Computed values

- alpha-OsP4(010), 9.3 Å thin film: DFT-HSE06 calculated smallest direct gap 1.011 eV; vs lab value: bulk OsP4 (h, triclinic, P-1): band gap 0.6 eV (powder, 450 to 500 K, thermal gap, twice the resistivity activation energy, resistivity vs temperature)
- WCr4Al (space group F-43m), Co substituting for Cr, 1 in 16: MACE-MPA-0 (machine-learned potential) substitution energy 0.10 eV
- cubic LuPo(110) (space group Fm-3m), 8.7 Å thin film: DFT-PBEsol DOS near E_F (about ±0.2 eV) 1.051 states/eV per atom
- triclinic F12NiV2 (space group P-1), two-dimensional structure, 1L: DFT-HSE06 EA 6.66 eV
- tetragonal NbRu2Ti (space group P4/mmm), point defect Ti(Nb)[0], 32-atom supercell, referenced to the pure elements: MS-B86bl (remark: doubtful: it includes the strain energy of another functional's geometry) defect formation energy -1.23 eV
- trigonal Cs2H6MnNa (space group P-3m1), point defect v(H)[0], 30-atom supercell, referenced to the pure elements: DFT-PBEsol defect formation energy 0.90 eV
- Ti6CuTe2 (space group P-62m): PET-OMAD-S (machine-learned potential) formation energy per atom -0.43 eV/atom
- tetragonal CdO8Sn7 (space group P4mm), point defect Au(Sn) (site 1 of 7), 1 out of 14: r²SCAN+D3(BJ) (remark: doubtful: the cells may differ in a second way, such as a distortion that only some of them made, so their differences needn't come from the stated change) substitution energy 1.36 eV